First-principles data

compound	system	theory	remark	mean length of the N-Hf bonds to the surface [Å]	mean Bader charge of a molecule's largest adsorbed fragment [e]	change in the cell's dipole moment from the uninhibited surface (positive if its positive end points outward) [e Å]
OH-terminated amorphous HfO2 (6.7 OH nm⁻²)	inhibitor layer of pyrrole (bound by pyrrole + OH* → C4H4N* + H2O), 1.19 nm² cell, 0.8 molecules per nm²	r2SCAN+rVV10	one patch of a glass that a learned potential made	2.19	-0.69	-0.16